Within r2SCAN, interstitial Co in Sc6IrO12 (space group R-3) is found to have a change in cell volume induced by one extra cobalt atom of 3.4 Å3 and a difference in total cell magnetic moment (with minus without one interstitial Co atom) of 0.00 Bohr magnetons.